## decomposition of adsorbed BH₂N(C(CH₃)(NCH₃))(CH₃) to adsorbed N,N'-dimethylacetamidinate and adsorbed BH₂ over Co(0001), Me-amd: N,N'-dimethylacetamidinate
harmonic transition-state theory on rev-vdW-DF2 results
remark: this method missed its lab check on barriers; a lower, chelated state may have been missed
log10 of the rate constant of the forward reaction in s⁻¹ at 200 °C: 5.0
log10 of the rate constant of the forward reaction in s⁻¹ at 300 °C: 6.6
log10 of the rate constant of the forward reaction in s⁻¹ at 400 °C: 7.7

## reaction Mo(EtCp)* + O* → Mo* + cyclo[C(CH2CH3)(O)CHCHCHCH]* on Mo(110)
harmonic transition-state theory on RPBE//rev-vdW-DF2 results
remark: an adsorbate's ring lies on the surface, and has nearly left its metal; a lower path, on which other bonds change too, may exist
log₁₀(k_1/s⁻¹), forward step, per site with θ = 1 for each adsorbed reactant, T = 200 °C: -14.2
log₁₀(k_1/s⁻¹), forward step, per site with θ = 1 for each adsorbed reactant, T = 300 °C: -9.3
log₁₀(k_1/s⁻¹), forward step, per site with θ = 1 for each adsorbed reactant, T = 400 °C: -5.9

## chd* → cyclo[CH₂CHCHCHCHCH]* + H* on the (0001) facet of Ru precovered with 11.8 F per square nanometre, 1.02 nm² cell, chd: 1,3-cyclohexadiene
harmonic transition-state theory on RPBE//rev-vdW-DF2 results
remark: includes a transfer of charge that depends on the cell, and is probably overstated; the barrier may be too low, as DFT didn't follow the whole path; may be too fast, as any rise to the separated fragments isn't counted
log10 of the rate constant of the forward reaction in s⁻¹ at 200 °C: -0.8
log10 of the rate constant of the forward reaction in s⁻¹ at 300 °C: 1.4
log10 of the rate constant of the forward reaction in s⁻¹ at 400 °C: 3.0

## bond-breaking step IrF₆* → IrF₅* + F* on boron-precovered iridium (211), 3.7 B nm⁻², 1.09 nm² cell
harmonic transition-state theory on r²SCAN+rVV10//rev-vdW-DF2 results
remark: the same calculation in rev-vdW-DF2 missed its lab check on clean surfaces' barriers; may be too fast, as any rise to the separated fragments isn't counted; further bonds break past the saddle
log10 of the rate constant of the forward reaction in s⁻¹ at 200 °C: 11.7
log10 of the rate constant of the forward reaction in s⁻¹ at 300 °C: 12.0
log10 of the rate constant of the forward reaction in s⁻¹ at 400 °C: 12.2
log10 of the reactive sticking probability at 300 °C: 0.0

## the reaction HfNBr2* + H* → HfNBr* + HBr* on Hf/N-terminated HfN(100)
harmonic transition-state theory on optB88-vdW//rev-vdW-DF2 results
remark: the same calculation in rev-vdW-DF2 missed its lab check on barriers; freeing the products takes more than this barrier; a much lower path may exist; the path's real top is probably higher; only an estimate, as no saddle converged; a reactant or product has no intact minimum
log₁₀(k_1/s⁻¹), forward step, per site with θ = 1 for each adsorbed reactant, T = 200 °C: -20.3
log₁₀(k_1/s⁻¹), forward step, per site with θ = 1 for each adsorbed reactant, T = 300 °C: -14.3
log₁₀(k_1/s⁻¹), forward step, per site with θ = 1 for each adsorbed reactant, T = 400 °C: -10.0

## the reaction Cu(hfac)(vtms)* → Cu(hfac)* + vtms* on Al/Cu-terminated η2-CuAl(001) (axes b < c < a), hfac: hexafluoroacetylacetonate, vtms: vinyltrimethylsilane, SiC5H12
harmonic transition-state theory on RPBE//rev-vdW-DF2 results
remark: it probably has a faster way to split; only an estimate, as no saddle converged
log10 of the rate constant of the forward reaction in s⁻¹ at 200 °C: 10.6
log10 of the rate constant of the forward reaction in s⁻¹ at 300 °C: 11.1
log10 of the rate constant of the forward reaction in s⁻¹ at 400 °C: 11.4
log10 of the reverse reaction rate per site in s⁻¹ at unit coverages and 300 °C: 5.1
log10 of the reactive sticking probability at 300 °C: 0.0

## reaction SiH4* + F* → SiH3* + HF* on Si-terminated PtSi(011) (axes b < a < c) precovered with 5.1 F per nm², 1.58 nm² cell
harmonic transition-state theory on r²SCAN+rVV10//rev-vdW-DF2 results
remark: the same calculation in rev-vdW-DF2 missed its lab check on clean surfaces' barriers; it may split as it lands; the surface itself rearranges; the barrier may be too high, as the path starts above the reactants' lowest state
log₁₀(k_1/s⁻¹), forward step, per site with θ = 1 for each adsorbed reactant, T = 200 °C: -9.6
log₁₀(k_1/s⁻¹), forward step, per site with θ = 1 for each adsorbed reactant, T = 300 °C: -5.8
log₁₀(k_1/s⁻¹), forward step, per site with θ = 1 for each adsorbed reactant, T = 400 °C: -3.2

## Cl stripping from SiCl₃OC(CH₃)(CHC(CH₃)(O))* to SiCl₂OC(CH₃)(CHC(CH₃)(O))* + Cl* on ScSi(010) with Sc/Si termination (axes c < a < b)
harmonic transition-state theory on optB88-vdW//rev-vdW-DF2 results
remark: the same calculation in rev-vdW-DF2 missed its lab check on barriers; a lower, chelated state may have been missed; it probably has a faster way to split
log10 of the rate constant of the forward reaction in s⁻¹ at 200 °C: 12.7
log10 of the rate constant of the forward reaction in s⁻¹ at 300 °C: 12.8
log10 of the rate constant of the forward reaction in s⁻¹ at 400 °C: 12.8

## the reaction Al(CH3)F2* → Al(CH3)F* + F* on Pt(111)
harmonic transition-state theory on rev-vdW-DF2 results
remark: this method missed its lab check on barriers; a bond is so stretched that an adsorbate may be little more than its pieces
log10 of the rate constant of the forward reaction in s⁻¹ at 200 °C: -2.6
log10 of the rate constant of the forward reaction in s⁻¹ at 300 °C: 0.3
log10 of the rate constant of the forward reaction in s⁻¹ at 400 °C: 2.1
log10 of the reverse reaction rate per site in s⁻¹ at unit coverages and 300 °C: 13.1

## cyclo[CH(SiI₃)CHCHCHCH](ads) → Cp(ads) + SiI₃(ads) on tetragonal MoSi₂(110) with Mo/Si termination
harmonic transition-state theory on rev-vdW-DF2 results
remark: this method missed its lab check on barriers; the path may rise further; only an estimate, as no saddle converged
log10 of the rate constant of the forward reaction in s⁻¹ at 200 °C: 9.6
log10 of the rate constant of the forward reaction in s⁻¹ at 300 °C: 9.9
log10 of the rate constant of the forward reaction in s⁻¹ at 400 °C: 10.1
log10 of the reverse reaction rate per site in s⁻¹ at unit coverages and 300 °C: 2.8
log10 of the reactive sticking probability at 300 °C: 0.0

## the reaction Co(acac)3* → Co(CH3C(O)CHC(CH2)O)(acac)2* + H* on Co/Si-terminated CoSi(100) precovered with 5.1 Cl per nm², 1.56 nm² cell, acac: acetylacetonate
harmonic transition-state theory on RPBE//rev-vdW-DF2 results
remark: may be too fast, as any rise to the separated fragments isn't counted; the reactant is unbound in this method, so this means little
log10 of the rate constant of the forward reaction in s⁻¹ at 200 °C: -44.3
log10 of the rate constant of the forward reaction in s⁻¹ at 300 °C: -35.2
log10 of the rate constant of the forward reaction in s⁻¹ at 400 °C: -28.7

## elementary step Ni(PF₃)₄* → Ni(PF₃)₃* + PF₃* on NiSi(111) (Ni/Si termination) precovered with 3.9 CH₃ per nm², 1.54 nm² cell
harmonic transition-state theory on r²SCAN+rVV10//rev-vdW-DF2 results
remark: the same calculation in rev-vdW-DF2 missed its lab check on clean surfaces' barriers; the barrier may be too high, as the path starts above the reactants' lowest state; may be too fast, as any rise to the separated fragments isn't counted
log10 of the rate constant of the forward reaction in s⁻¹ at 200 °C: -3.0
log10 of the rate constant of the forward reaction in s⁻¹ at 300 °C: -0.5
log10 of the rate constant of the forward reaction in s⁻¹ at 400 °C: 1.3
log10 of the reactive uptake coefficient at 300 °C, excluding site blocking by the layer: -12.9

## elementary step CH₂C(CH)CH₂* + * → CH₂C(C)CH₂* + H* on Ni₂Al₃(101̄1) with Al termination
harmonic transition-state theory on RPBE//rev-vdW-DF2 results
log10 of the rate constant of the forward reaction in s⁻¹ at 200 °C: -3.8
log10 of the rate constant of the forward reaction in s⁻¹ at 300 °C: -0.8
log10 of the rate constant of the forward reaction in s⁻¹ at 400 °C: 1.4
log10 of the reverse reaction rate per site in s⁻¹ at unit coverages and 300 °C: -0.4

## reaction Cu(P(CH3)3)(Cp)* + H* → Cu(P(CH3)3)* + CpH* on Al/Cu-terminated θ-CuAl2(101)
harmonic transition-state theory on rev-vdW-DF2 results
remark: this method missed its lab check on barriers; a bond is so stretched that an adsorbate may be little more than its pieces; only an estimate, as no saddle converged
log₁₀(k_1/s⁻¹), forward step, per site with θ = 1 for each adsorbed reactant, T = 200 °C: 5.0
log₁₀(k_1/s⁻¹), forward step, per site with θ = 1 for each adsorbed reactant, T = 300 °C: 6.4
log₁₀(k_1/s⁻¹), forward step, per site with θ = 1 for each adsorbed reactant, T = 400 °C: 7.3

## the reaction CCHCHCHCHC* → 2 CHCHC* on Si/Ti-terminated C54-TiSi2(131) (axes a < b < c)
harmonic transition-state theory on optB88-vdW//rev-vdW-DF2 results
remark: the same calculation in rev-vdW-DF2 missed its lab check on barriers
log10 of the rate constant of the forward reaction in s⁻¹ at 200 °C: 1.8
log10 of the rate constant of the forward reaction in s⁻¹ at 300 °C: 3.8
log10 of the rate constant of the forward reaction in s⁻¹ at 400 °C: 5.2
log10 of the reverse reaction rate per site in s⁻¹ at unit coverages and 300 °C: 0.8

## CH₃CCHC(CH₃)O* → CH₃C(O)CHCCH₂* + H* on Al/Ru-terminated RuAl(110)
harmonic transition-state theory on rev-vdW-DF2 results
remark: this method missed its lab check on barriers
log10 of the rate constant of the forward reaction in s⁻¹ at 200 °C: 10.9
log10 of the rate constant of the forward reaction in s⁻¹ at 300 °C: 11.3
log10 of the rate constant of the forward reaction in s⁻¹ at 400 °C: 11.5
log10 of the reverse reaction rate per site in s⁻¹ at unit coverages and 300 °C: 7.5

## bond scission in Rh(CH₂CHCH₂)₃* to give Rh(CH₂CHCH₂)₂* and CH₂CHCH₂* on Rh(111) with a pre-existing CO adlayer of density 7.6 nm⁻², 1.57 nm² cell
harmonic transition-state theory on RPBE//rev-vdW-DF2 results
remark: an adsorbed state may be short-lived; the path may rise further; only an estimate, as no saddle converged; may be too fast, as any rise to the separated fragments isn't counted; the reactant is unbound in this method, so this means little
log10 of the rate constant of the forward reaction in s⁻¹ at 200 °C: 7.7
log10 of the rate constant of the forward reaction in s⁻¹ at 300 °C: 8.6
log10 of the rate constant of the forward reaction in s⁻¹ at 400 °C: 9.2

## CH₃C(N)NCH₂O* + O* → CH₃C(N)NCHO* + OH* on Cu(111)
harmonic transition-state theory on optB88-vdW//rev-vdW-DF2 results
remark: the same calculation in rev-vdW-DF2 missed its lab check on barriers
log₁₀(k_1/s⁻¹), forward step, per site with θ = 1 for each adsorbed reactant, T = 200 °C: 4.8
log₁₀(k_1/s⁻¹), forward step, per site with θ = 1 for each adsorbed reactant, T = 300 °C: 6.2
log₁₀(k_1/s⁻¹), forward step, per site with θ = 1 for each adsorbed reactant, T = 400 °C: 7.2
log10 of the reverse reaction rate per site in s⁻¹ at unit coverages and 300 °C: -3.2

## the reaction HCHO* → CH2* + O* on N-terminated ε-TaN(10-11)
harmonic transition-state theory on RPBE//rev-vdW-DF2 results
log10 of the rate constant of the forward reaction in s⁻¹ at 200 °C: 4.6
log10 of the rate constant of the forward reaction in s⁻¹ at 300 °C: 6.2
log10 of the rate constant of the forward reaction in s⁻¹ at 400 °C: 7.2
log10 of the reverse reaction rate per site in s⁻¹ at unit coverages and 300 °C: -7.3
log10 of the reactive sticking probability at 300 °C: 0.0

## transfer of one H atom from adsorbed cyclo[C(CHCH₃)CHCHCHCH] to the surface, giving cyclo[C(CHCH₂)CHCHCHCH]*, on the aluminum-terminated (100) facet of NiAl
harmonic transition-state theory on RPBE//rev-vdW-DF2 results
remark: the barrier may be too low, as DFT didn't follow the whole path
log10 of the rate constant of the forward reaction in s⁻¹ at 200 °C: 3.8
log10 of the rate constant of the forward reaction in s⁻¹ at 300 °C: 5.3
log10 of the rate constant of the forward reaction in s⁻¹ at 400 °C: 6.3
log10 of the reverse reaction rate per site in s⁻¹ at unit coverages and 300 °C: 2.4
log10 of the reactive sticking probability at 300 °C: 0.0

## SiHOCH(CH₃)₂(ads) → CH₃CH(CH₃)O(ads) + SiH(ads) on mixed-terminated (Si/Ti) Ti₅Si₃(0001)
harmonic transition-state theory on optB88-vdW//rev-vdW-DF2 results
remark: the same calculation in rev-vdW-DF2 missed its lab check on barriers; the program warned about an electronic state; the barrier may be too low, as DFT didn't follow the whole path
log10 of the rate constant of the forward reaction in s⁻¹ at 200 °C: 9.6
log10 of the rate constant of the forward reaction in s⁻¹ at 300 °C: 10.2
log10 of the rate constant of the forward reaction in s⁻¹ at 400 °C: 10.7
log10 of the reverse reaction rate per site in s⁻¹ at unit coverages and 300 °C: 1.4

## reaction Ni(CH2CHCH2)(Cp)* → Ni(CH2CHCH2)* + (Cp)* on Si-terminated NiSi2(111) precovered with 5.2 CH3 per nm², 1.15 nm² cell
harmonic transition-state theory on r²SCAN+rVV10//rev-vdW-DF2 results
remark: the same calculation in rev-vdW-DF2 missed its lab check on clean surfaces' barriers; DFT didn't follow the whole path; may be too fast, as any rise to the separated fragments isn't counted
log10 of the rate constant of the forward reaction in s⁻¹ at 200 °C: 6.8
log10 of the rate constant of the forward reaction in s⁻¹ at 300 °C: 8.1
log10 of the rate constant of the forward reaction in s⁻¹ at 400 °C: 9.0
log10 of the reactive uptake coefficient at 300 °C, excluding site blocking by the layer: -3.6

## Mo(PF₃)₆* → Mo(PF₃)₅* + PF₃* on the Mo/N-terminated β-Mo₂N(001) surface
harmonic transition-state theory on rev-vdW-DF2 results
remark: this method missed its lab check on barriers; a lower path, on which other bonds change too, may exist; only an estimate, as no saddle converged; further bonds break past the saddle
log10 of the rate constant of the forward reaction in s⁻¹ at 200 °C: 3.6
log10 of the rate constant of the forward reaction in s⁻¹ at 300 °C: 5.1
log10 of the rate constant of the forward reaction in s⁻¹ at 400 °C: 6.1
log10 of the reverse reaction rate per site in s⁻¹ at unit coverages and 300 °C: -14.3
log10 of the reactive sticking probability at 300 °C: -7.8

## reaction Ni(CH2CHCH2)(Cp)* → Ni(CH2CHCH)(Cp)* + H* on Ni-terminated δ-Ni2Si(100) (axes b < a < c) precovered with 1.9 CH2CHCH2 per nm², 1.05 nm² cell
harmonic transition-state theory on rev-vdW-DF2 results
remark: this method missed its lab check on clean surfaces' barriers; the layer rearranges into a higher form than its reference, and a lower one may exist; an adsorbate's ring lies on the surface, and has nearly left its metal; may be too fast, as any rise to the separated fragments isn't counted
log10 of the rate constant of the forward reaction in s⁻¹ at 200 °C: 6.4
log10 of the rate constant of the forward reaction in s⁻¹ at 300 °C: 7.6
log10 of the rate constant of the forward reaction in s⁻¹ at 400 °C: 8.4

## reaction Co(iPr-amd)2* → Co(CH3CH(CH3)NC(CH2)NCH(CH3)CH3)(iPr-amd)* + H* on Co/Si-terminated CoSi2(110), iPr-amd: N,N'-diisopropylacetamidinate
harmonic transition-state theory on optB88-vdW//rev-vdW-DF2 results
remark: the same calculation in rev-vdW-DF2 missed its lab check on barriers; the barrier may be far too high, as the path may not begin at the reactant's lowest pose
log10 of the rate constant of the forward reaction in s⁻¹ at 200 °C: 6.9
log10 of the rate constant of the forward reaction in s⁻¹ at 300 °C: 7.8
log10 of the rate constant of the forward reaction in s⁻¹ at 400 °C: 8.4
log10 of the reverse reaction rate per site in s⁻¹ at unit coverages and 300 °C: 5.5
log10 of the reactive sticking probability at 300 °C: 0.0

## reaction CO* → C* + O* on Ru/Si-terminated CsCl-type RuSi(110) precovered with 14.4 Si per nm², 0.97 nm² cell
harmonic transition-state theory on optB88-vdW//rev-vdW-DF2 results
remark: the same calculation in rev-vdW-DF2 missed its lab check on clean surfaces' barriers; an adsorbed state may be short-lived; the surface itself rearranges
log10 of the rate constant of the forward reaction in s⁻¹ at 200 °C: 1.7
log10 of the rate constant of the forward reaction in s⁻¹ at 300 °C: 3.6
log10 of the rate constant of the forward reaction in s⁻¹ at 400 °C: 4.9

## surface step HfBr₄* + SiI₃* → HfBr₃* + SiBrI₃* at the Si-terminated (210) surface of HfSi (axes b < c < a)
harmonic transition-state theory on r²SCAN+rVV10//rev-vdW-DF2 results
remark: the same calculation in rev-vdW-DF2 missed its lab check on barriers; an adsorbate has partly split; close to its periodic image, so may depend on the cell's size; only an estimate, as no saddle converged; a reactant or product has no intact minimum
log₁₀(k_1/s⁻¹), forward step, per site with θ = 1 for each adsorbed reactant, T = 200 °C: 6.6
log₁₀(k_1/s⁻¹), forward step, per site with θ = 1 for each adsorbed reactant, T = 300 °C: 7.7
log₁₀(k_1/s⁻¹), forward step, per site with θ = 1 for each adsorbed reactant, T = 400 °C: 8.4

## H–O bond cleavage in OH* on Al-terminated D0₂₃-ZrAl₃(110)
harmonic transition-state theory on RPBE//rev-vdW-DF2 results
log10 of the rate constant of the forward reaction in s⁻¹ at 200 °C: 2.9
log10 of the rate constant of the forward reaction in s⁻¹ at 300 °C: 4.7
log10 of the rate constant of the forward reaction in s⁻¹ at 400 °C: 5.9
log10 of the reverse reaction rate per site in s⁻¹ at unit coverages and 300 °C: 1.5

## Si₂H₆(ads) → SiH₃SiH₂(ads) + H(ads) on Si-terminated IrSi(011), axes b < a < c, at an Si precoverage of 7.6 nm⁻², 1.57 nm² cell
harmonic transition-state theory on rev-vdW-DF2 results
remark: this method missed its lab check on clean surfaces' barriers
log10 of the rate constant of the forward reaction in s⁻¹ at 200 °C: 10.5
log10 of the rate constant of the forward reaction in s⁻¹ at 300 °C: 10.7
log10 of the rate constant of the forward reaction in s⁻¹ at 400 °C: 10.8
log10 of the reverse reaction rate per site in s⁻¹ at unit coverages and 300 °C: 2.8
log10 of the reactive sticking probability at 300 °C: -1.1

## reaction Ti(HCl)(NH2)CpCl* → Ti(NH2)CpCl* + HCl* on N/Ti-terminated TiN(100)
harmonic transition-state theory on r²SCAN+rVV10//rev-vdW-DF2 results
remark: the same calculation in rev-vdW-DF2 missed its lab check on barriers; close to its periodic image, so may depend on the cell's size; a reactant or product has no intact minimum
log10 of the rate constant of the forward reaction in s⁻¹ at 200 °C: 9.7
log10 of the rate constant of the forward reaction in s⁻¹ at 300 °C: 10.3
log10 of the rate constant of the forward reaction in s⁻¹ at 400 °C: 10.7